DFT results

* CoSeCl (P2₁/m, No. 11): r2SCAN+rVV10 shifted to the HSE06 gap theoretical energy difference ΔE (absorption onset minus band gap) 0.60 eV, photon energy at which the direct absorption coefficient reaches 10 μm⁻¹ 2.90 eV, absorption coefficient at 589 nm from direct transitions 0.00 per μm, theoretical maximum power conversion efficiency of a 0.5 μm thick solar cell from direct absorption 7.2 %
* Ce₄O₃Cl₄ (Pmm2, No. 25): r2SCAN+U shifted to the HSE06 gap theoretical energy difference ΔE (absorption onset minus band gap) 0.36 eV, photon energy at which the direct absorption coefficient reaches 10 μm⁻¹ 1.67 eV, absorption coefficient at 589 nm from direct transitions 4.2 per μm, theoretical maximum power conversion efficiency of a 0.5 μm thick solar cell from direct absorption 22.1 %